| Compound | System | Method | Remark | Initial-state C 1s XPS shift produced by the defect at a single atomic site 1.3 Å from its center [eV] | Initial-state Si 2p XPS shift produced by the defect at a single atomic site 2.6 Å from its center [eV] | Defect-induced initial-state O 1s binding-energy shift for one atom 2.7 Å from the defect center (lower-valued of 2 site types at that distance) [eV] | Defect-induced O 1s XPS binding energy shift in the initial-state approximation for the one atom of the higher-valued of 2 types located 2.7 Å from the center of the defect [eV] | Initial-state Si 2p XPS shift produced by the defect at a single atomic site 2.7 Å from its center [eV] | Initial-state Si 2p XPS shift produced by the defect at a single atomic site 2.8 Å from its center [eV] |
|---|---|---|---|---|---|---|---|---|---|
| SiO2 on the (0001) and (000-1) surfaces of 4H-SiC | C dangling bond (backed by three Si) with added NH2 (charge +1; spin moment 1 μB; 0.6 Å into the amorphous SiO2 from the interface at the C face (000-1) of 4H-SiC; nearest its centre are N at 0.1 Å, H at 1.0 Å and H at 1.1 Å) in a stack | PBEsol on HSE06 geometries | atoms' shifts narrowly missed their lab check; one small model of the interface | 2.27 | 0.88 | 0.47 | 0.79 | 0.59 | 0.71 |